DFT results

When the Y_Sc^{0} defect (site 2 of 2) in Y2Sc4InN7 [C2/m, no. 12] (pure-element reservoirs, 42-atom supercell) is calculated with WC (remark: doubtful: it includes the strain energy of another functional's geometry), the E_f is 0.49 eV.